DFT results

Compound  Space group  Case  Theory  Result
orthorhombic MgZnS₂  Pna2₁, #33  -  fully quasi-harmonic phonons in HSE06 (with r2SCAN's k-mesh correction)  HSE06 fully quasi-harmonic mean linear CTE at 300 K 6.7 ppm/K
Rb2NiP2  Cmcm  -  HSE  computed E_g^dir 2.00 eV; computed fundamental gap including spin–orbit effects 1.87 eV
tetragonal Zr₃In(001) slab  P4/mmm, #123  -  r2SCAN+rVV10  surface energy σ 1.8 J/m^2
tetragonal Sc₂GeO₂  I4/mmm, #139  -  r2SCAN+rVV10  transparency bandwidth above the lowest plasmon energy 0.06 eV; bandwidth of hyperbolic dispersion 1.85 eV; chroma 41; lightness index L* 63; CIE a* 40; b* component in CIE L*a*b* color space 9
orthorhombic Ba₂ZnAs₂  Ibam, #72  temperature: 300, grain: 20, mass of: As, mass: 121.8  Boltzmann equation in the hybrid HSE06, with As's mass set to 121.8  ⟨κ_l⟩ (300 K, BTE, HSE06, one element assigned a different mass) 1.28 W/mK; maximum directional κ_lat at T = 300 K from the phonon BTE with HSE06 force constants and an artificial mass for one element 1.59 W/mK; lowest directional κ_L at 300 K from the HSE06 phonon Boltzmann transport equation with one element's mass modified 1.01 W/mK; HSE06 BTE anisotropy factor of κ_lat (max/min over directions) at T = 300 K with the mass of one atomic species changed 1.57; directionally averaged lattice thermal conductivity of the isotopically pure crystal at 300 K from the Boltzmann transport equation using HSE06, with an altered atomic mass for one element 1.28 W/mK; mean relative phonon linewidth at 300 K (BTE, HSE06, one element's mass changed) 2.31 %
pyrite-type CdSe₂  -  -  HSEsol  computed bandgap 1.4 eV
monoclinic Sc₂Ti₃Ge₄(100) slab  P2₁/c, #14  -  r²SCAN  surface energy σ 1.5 J/m^2
tetragonal AgZn₂BO₄  I-42m, #121  -  TASK  computed direct–fundamental bandgap difference (TASK) 0.90 eV